low-density amorphous InGaZnO₄ (5.53 g/cm³), O atom (bonded to 3 In and 1 Zn at 1.94 to 2.18 Å), quenched, defect-free, sample ID 8 | r2SCAN with semicore states (remark: such values missed their lab check; a learned potential made the glass) | NQCC C_Q for ¹⁷O: -2.36 MHz